Bi2Ge2Se5 in P-3m1 | r²SCAN+rVV10 | bulk over shear modulus: 1.54 | longitudinal sound speed: 3.32 km/s | transverse sound speed: 1.96 km/s | mean sound speed: 2.17 km/s | Debye temperature: 219 K | minimum lattice thermal conductivity: 0.46 W/(m K)
Pd2PtSe6 in C2/m | r²SCAN+rVV10 | mean Bader charge (Pd): 0.32 e | mean Bader charge (Pt): 0.18 e | mean Bader charge (Se): -0.14 e